First-principles data

With r²SCAN+rVV10, we obtain for one triplet O2 molecule in CaMgSi2O6 in non-crystalline form (at one cell's bottleneck, in a ring of 2 Ca, 1 Mg, 4 Si and 7 O atoms, centred 2.2 Å from the nearest atom of the undisturbed glass, closest contact O to O 2.40 Å, at the transition state) (remark: a learned potential made the glass; bonds of the glass change; the search can miss sites where the gas takes an electron or reacts) an overall charge on the molecule by Bader partitioning of -0.11 e, a retained fraction of the free molecule's spin moment, m/m_free of 0.95, a bond length r of the molecule of 1.237 angstrom, a largest shift in position of a host atom of 2.03 angstrom, a distortion energy of the glass matrix of 0.75 eV and a residual E_strain (gas removed) of 0.35 eV.
Calculations on one NO molecule in TiSi2O6 in non-crystalline form (at one cell's bottleneck, in a ring of 3 Ti, 3 Si and 6 O atoms, centred 2.16 Å from the nearest atom of the undisturbed glass, closest contact N to O 2.32 Å, at the transition state) with r²SCAN+rVV10 (remark: a learned potential made the glass; the search can miss sites where the gas takes an electron or reacts) yield an overall charge on the molecule by Bader partitioning of -0.06 e, a retained fraction of the free molecule's spin moment, m/m_free of 0.91, a bond length r of the molecule of 1.165 angstrom, a largest shift in position of a host atom of 0.43 angstrom and a distortion energy of the glass matrix of 0.44 eV.